Simulation summary

According to hybrid DFT (HSE06), substitutional C on the Al site (CAl) in alpha-aluminum oxide (in the q = -1 charge state) has an on-site IFC of C (softest axis) of 10.2 eV/Å², an on-site IFC of C (intermediate axis) of 13.1 eV/Å² and a maximum principal value of the onsite force-constant tensor Φ$_{ii}$ of the carbon atom of 52.1 eV/Å².